First-principles data

At the r2SCAN+rVV10 level, NaMn(SCN)3·3H2O (P-3) shows a rate of change of the band gap with pressure of -111 meV/GPa, a calculated derivative of the band gap with respect to ln V of 2.11 eV, a calculated volume deformation potential of the minimum direct band gap of 2.10 eV, a log-log slope of magnetic moment versus volume of 0.02 and a K of 18.9 GPa.
At the r2SCAN+rVV10 level, C$_{9}$H$_{13}$F$_{6}$N$_{2}$O$_{2}$PRu (P1) shows a N 2p orbital occupancy per atom of 4.0, an occupied N 2p band centre relative to the VBM of -6.01 eV, a H 1s orbital occupancy per atom of 0.6, an occupied H 1s band centre relative to the VBM of -6.41 eV, a Ru 4d orbital occupancy per atom of 6.6 and an occupied Ru 4d band centre relative to the VBM of -1.27 eV.
At the r2SCAN meta-GGA level, the sodium calcium tantalum oxide Na$_{2}$Ca$_{3}$Ta$_{2}$O$_{9}$ (R32) shows an average Bader volume of Na of 9.8 Å^3, an average Bader volume of Ca of 12.1 Å^3, an average Bader volume of Ta of 10.1 Å^3 and an average Bader volume of O of 16.5 Å^3.
According to r2SCAN meta-GGA, the lanthanum gold silicide LaAuSi (Immm) has a N(E$_{F}$) with SOC of 0.27 per eV per atom.
According to r2SCAN+rVV10, SrBi$_{3}$O$_{4}$Cl$_{3}$ (I4mm) has a calculated smallest same-k valence-to-conduction gap with SOC of 1.30 eV.
At the r2SCAN meta-GGA level, intermetallic TiNiPtGa (I$\bar{4}$m2) shows a dip position in the reflection spectrum of 450 nm and a reflectance R(λ$_{dip}$) of 49 %.
According to r2SCAN meta-GGA, CaEu2YbAs2O (Immm) has a magnitude of the Eu spin magnetic moment with spin-orbit coupling of 6.77 μB, a magnitude of the Yb spin magnetic moment with spin-orbit coupling of 0.15 μB and a net spin magnetic moment including spin–orbit interaction of 13.99 μB per formula unit.
According to r2SCAN+rVV10, the cesium erbium plutonium sulfide Cs$_{2}$Er$_{2}$PuS$_{6}$ (C2/m) has an electron mass parallel to the a-axis of 19 m_0 and an electron effective mass along the b axis of 44 m_0.
At the r2SCAN with spin–orbit coupling level, C$_{10}$H$_{24}$GaN$_{3}$ (P$\bar{1}$) shows a hole-band spin splitting of 0.00 meV, a spin-splitting parameter α of the valence band of 0.00 eV Å, a conduction-band spin splitting of 0.00 meV and a spin-splitting parameter α of the conduction band of 0.00 eV Å.
According to r2SCAN meta-GGA, VCoNiZn (F-43m) has a Drude plasma frequency of 2.57 eV, a square root of the mean-square Fermi velocity of 3.37 ×10⁵ m/s, a λ × ρ$_{0}$ of 25.6 ×10⁻¹⁶ Ω m² and a charge-current spin polarization P$_{j}$ of 100 %.
According to r2SCAN+rVV10, the cesium neodymium samarium selenide Cs$_{2}$NdSmSe$_{4}$ (P2/m) has a splitting of the top two valence bands of 0.00 eV.
According to r2SCAN+rVV10, La$_{6}$P$_{2}$Te$_{3}$S (C2/m) has an average Bader volume of La of 23.6 Å^3, an average Bader volume of P of 32.6 Å^3, an average Bader volume of Te of 41.6 Å^3 and an average Bader volume of S of 29.6 Å^3.